Simulation summary

Formula; Space group; Case; experimental value; Functional; Remark; Result
Ta₃AlC₂ MAX phase; -; -; -; r2SCAN; -; lowest q = 0 optical phonon frequency ν_opt (minus sign if imaginary) 50.19 cm-1
SnGe3Si6; Imm2; +3% biaxial strain in the (100) plane; -; PET-MAD-S 1.6 (machine-learned potential); -; lowest q = 0 optical phonon frequency ν_opt (minus sign if imaginary) 62.34 cm-1
rhombohedral LiBiSSe; R3m; -; -; PBEsol; -; cell volume per atom 22 Å3/atom
cubic Sr₃BiO; Pm-3m; -; -; HSEsol; -; cell volume per atom 27 Å3/atom
tetragonal Mn₃Si₄; I4/mmm; -; -; r2SCAN; -; "a-axis lattice constant 2.869 Å; lattice parameter c 18.39 Å; mass density 6.082 g/cm3; mean nearest-neighbour distance 2.357 Å"
rhombohedral Ti₂VMo₂; R-3m; -; -; r2SCAN; -; lowest q = 0 optical phonon frequency ν_opt (minus sign if imaginary) 180.2 cm-1
tetragonal Pd₂CuSn; I4/mmm; -3% biaxial strain in the (010) plane; -; MACE-MPA-0 (machine-learned potential); -; "E_strain 14.42 meV atom⁻¹; mean biaxial stress (tension positive) -4.513 GPa"
SnB2O3H2; P31m; on the lattice of SnB2O3F2; -; r2SCAN+rVV10; -; "mean nearest-neighbour distance 1.449 Å; first-shell ⟨d⟩ at the H site 1.232 Å"
monoclinic AgGaSTe; Cc; -; -; OFR2; -; E_form -0.4 eV/atom
orthorhombic Ba₅SSe₄; Immm; +0.8% uniaxial strain along [010]; -; HSE06; -; calculated band gap 2.9 eV
cubic Cs₃TeO₄F; P-43m; +3% biaxial strain in the (111) plane; -; HSE06; -; calculated band gap 5.0 eV
rhombohedral ZnIn₄N₄S; R3m; -; -; PBEsol; without LO-TO splitting; ω_max(Γ) 587 cm-1
monoclinic CaZrGeO₅; C2/c; -1.6% biaxial strain in the (001) plane; -; r2SCAN; -; cell volume per atom 13 Å3/atom
tetragonal Si₃GeS₈; I-42m; -; -; LDA; -; cell volume per atom 20 Å3/atom
tetragonal Ga₂Se₂Te; I4₁md; -4.5% biaxial strain in the (110) plane, other dimensions held; -; PBEsol; -; "E_strain 22.12 meV atom⁻¹; mean biaxial stress (tension positive) -2.932 GPa"
magnesium aluminum oxide spinel; -; -3% uniaxial strain along [111]; unstrained MgAl2O4 (spinel, Fd-3m): thermal conductivity = 0.15 W/(cm K) (single crystal, 298 K), thermal conductivity = 14.6 W/(m K) (300 K); r2SCAN; -; "lowest q = 0 optical phonon frequency ν_opt (minus sign if imaginary) 266.1 cm-1; direction-averaged lattice contribution to the thermal conductivity at 300 K 40.89 W m-1 K-1; κL (⊥ c, 300 K) 39.87 W m-1 K-1; phonon thermal conductivity along the c-axis at 300 K 42.92 W m-1 K-1; κl,avg (300 K, no isotope scattering) 41.41 W m-1 K-1"